Calculated properties

[PBEsol] Q³ α-cristobalite SiO2(101) surface (4.9 SiOH nm⁻²), band of the antisymmetric C-H stretch of CH3 bonded to O (6 modes per cell) at the reacting site after the step O-H* + Hf(OMe)4 → O-Hf(OMe)3* + MeOH, cell area 1.6 nm² (remark: such values missed their lab check in r2SCAN+rVV10; the product may have lower forms): intensity-weighted band center in the harmonic approximation = 2988 cm⁻¹
[rev-vdW-DF2] otherwise H-saturated Si(111) surface, band of the symmetric P-H stretch of PH2 bonded to Si (one mode per cell) at the reacting site after the step PH3(g) → PH2* + H* (at two neighbouring top atoms (bare Si and bare Si)), cell area 1.2 nm² (remark: the product may have lower forms): harmonic frequency = 2273 cm⁻¹